Compound; Space group; Case; Method; Remark; Result; measured
Nb9AuIn; I4mm; spin-orbit: if heavy; Eliashberg theory (on r2SCAN's linear response, with PBEsol's spin-orbit correction); -; "relative spread of the superconducting gap over the Fermi surface (r2SCAN, with any SOC correction) 57 %; electron–phonon coupling constant times mean square phonon energy (r2SCAN, including any spin–orbit correction) 222 meV²"; -
AgCsSe; Cmcm, No. 63; (130) face; r2SCAN+rVV10; -; specific surface energy 0.40 J m⁻²; -
YSbO₄; P2/c, No. 13; -; r2SCAN; -; "modulus of elasticity in shear 71 GPa; Young modulus 178 GPa"; -
WNb₃; Cmme, No. 67; spin-orbit: if heavy; Eliashberg theory (on r2SCAN's linear response, with PBEsol's spin-orbit correction); -; "superconducting critical temperature Tc (isotropic Migdal–Eliashberg, r2SCAN, with any spin–orbit coupling correction) 12.0 K; anisotropic Eliashberg Tc with the r2SCAN functional (incl. SOC correction, if any) 12.6 K; dimensionless e-ph coupling constant 1.18; logarithmic average phonon frequency ω_log 12.9 meV; r2SCAN electronic specific heat coefficient γ, including any spin-orbit correction 22.38 mJ/(mol K²); clean-limit λL (r2SCAN, SOC-corrected where applicable) 41 nm"; -
Cd₄Se₃S; P4̄3m, No. 215; temperature: 300; r2SCAN; -; "phonon thermal conductivity κph in the direction where it is highest, from the Boltzmann equation with r2SCAN at 300 K 7.21 W m-1 K-1; isotopically pure average lattice thermal conductivity at 300 K (r2SCAN, BTE) 7.32 W m-1 K-1; four-phonon contribution to the total scattering rate of heat-carrying phonons at 300 K (r2SCAN) 41 %; cutoff MFP giving half of the total lattice thermal conductivity at 300 K by the BTE with the r2SCAN meta-GGA 199.7 nm; κL along a at 300 K (BTE, r2SCAN) 7.21 W m-1 K-1; lattice thermal cond. κ_latt ∥ b (T = 300 K, r2SCAN, Boltzmann eq.) 7.21 W m-1 K-1"; -
ZnCaSiH; P4/nmm, No. 129; -; r2SCAN, from the Fermi surface; -; directionally averaged Drude plasma energy 4.76 eV; -
WNb₄Ti₃C₈; R3̄m, No. 166; -; r2SCAN; -; net magnetic moment μ 0.00 μ_B/atom; -
Sr2Cu(PO4)2; C2/m; -; r2SCAN+U; -; "modulus of elasticity in shear 31 GPa; Young modulus 82 GPa"; -
GeSi; P2₁, No. 4; -; HSE06; -; V/N 21.4 Å3/atom; -
Y2Cu3Zn8Ga6; R-3m; (10-11) surface, another cut; PBEsol; -; specific surface energy 1.03 J m⁻²; -
La₃Ge₆N₁₁; P4bm, No. 100; -; first-order quasi-harmonic phonons in HSE06 (with r2SCAN's k-mesh correction); -; "HSE06 volume at 300 K including vibrational effects 14.28 Å3/atom; absolute ratio of negative- to positive-Grüneisen mode contributions to thermal expansion at 300 K (HSE06) 4 %"; -
rubidium niobate (RbNbO₃); R3m, No. 160; -; r2SCAN; -; formation enthalpy -2.70 eV/atom; -
Sr2CuSi; R3m; -; fully quasi-harmonic phonons in HSE06+D3 (with r2SCAN's k-mesh correction); -; average linear thermal expansion coefficient at 300 K (HSE06, full QHA) 12.4 10⁻⁶/K; -
trisodium phosphate (Na₃PO₄); P4̄3n, No. 218; -; r2SCAN; -; formation enthalpy -2.33 eV/atom; Na3PO4 (P-421c): formation enthalpy = -451.4 kcal/mol, or -2.447 eV/atom
Ga₃OBr₅; P1̄, No. 2; -; HSE06; -; theoretical smallest direct gap 4.21 eV; -
CrIrTeO6; P42nm; temperature: 300; Boltzmann equation in r2SCAN; without scattering by spins; "r2SCAN direction-averaged lattice thermal conductivity κL at 300 K 19.3 W m-1 K-1; κ_lat along the lowest-conductivity axis (T = 300 K, BTE, r²SCAN) 17.68 W m-1 K-1; ratio of κL in the most conductive direction to that in the least conductive at 300 K (Boltzmann transport, r²SCAN) 1.27"; -